{"compound": "Ce₂Mo₃O₁₀", "space_group": "I4/mmm, no. 139", "method": "r²SCAN+U", "largest atom-resolved magnetic moment [μB]": 0.96, "saturation magnetization [T]": 0.00, "absolute spin polarisation at the Fermi level [%]": 0.0, "E(lowest non-FM order) − E(FM) [meV per magnetic atom]": -25}